Computed values

At the r2SCAN on r2SCAN+rVV10 geometries level, an N atom (bonded to 2 H and C, and to Si of the surface) of intact adsorbed aniline on bare β-Si3N4 (0001) surface (coverage 0.67 per nm²) (remark: the surface is metastable, as it has a lower form) shows a Bader charge of N (ground state) of -1.43 e, a Bader charge of N (with the core hole, counting its charge) of -1.35 e and an adsorbate's gain of Bader electrons with the core hole (which overstates the charge transfer) of 0.28.